Task: estimate the r2SCAN with HSE06's shift result for glassy Ge$_{35}$Sb$_{14}$Te$_{22}$Se$_{29}$ (remark: a learned potential made the glass; this method failed a lab check: Tauc gap, between like materials).
Answer: theoretical Tauc gap 0.639 eV

Q: What does r2SCAN+rVV10 give for glassy 64.4TiO$_{2}$·13Ta$_{2}$O$_{5}$·13.6PbO·9SiO$_{2}$ (remark: a learned potential made the glass)?
A: The harmonic heat capacity (100 K) is 0.173 J/(g K), the harmonic heat capacity (150 K) is 0.261 J/(g K), the harmonic heat capacity (200 K) is 0.332 J/(g K), the harmonic heat capacity (250 K) is 0.385 J/(g K), the harmonic heat capacity (300 K) is 0.425 J/(g K) and the harmonic heat capacity (400 K) is 0.478 J/(g K).

Q: What does r2SCAN+rVV10 give for glassy 65.3In$_{2}$O$_{3}$·34.7MgO (remark: a learned potential made the glass)?
A: The mean Born charge (In) is 3.22 e, the mean Born charge (Mg) is 2.04 e and the mean Born charge (O) is -2.13 e.

Task: estimate the r2SCAN+rVV10 result for glassy Al$_{0.59}$Ba$_{0.14}$Hf$_{0.14}$Si$_{0.13}$O$_{0.656}$N$_{0.606}$ (remark: a learned potential made the glass).
Answer: density 4.580 g/cm³, Young's modulus 132.016 GPa, mean coordination of the cations 4.810, mean bond length 2.118 Å and formation energy -2.302 eV/atom